Formula, Theory, Remark, Reaction energy at infinite separation of the adsorbed species [eV]
MoCl2* → MoCl* + Cl* on the Si-terminated tetragonal MoSi2(112) surface, rev-vdW-DF2, this method puts whole depositions too far uphill, -0.19
the reaction CH2CHCH* → C2H2* + CH2* on Si-terminated CoSi2(111), optB88-vdW//rev-vdW-DF2, not checked against measurements, 0.05